{"compound": "vacuum-separated ZrO2 (010) slab containing 6 cation planes and constructed from the non-centrosymmetric orthorhombic structure (space group Pca2_1)", "system": "polar along c, 2×1 lateral cell, bare faces, 1 Al for Zr with 1 H at interstitial sites per 54 Å², at the outermost cation layer", "method": "PBEsol on r2SCAN+rVV10 geometries", "remark": "not checked against measurements", "E_sol (from α-Al2O3 and H2O, releasing m-ZrO2) [eV per Al]": -0.779, "vacuum-level step change ΔΔE_vac (doped minus undoped, dopant side minus opposite side) [eV]": -0.87}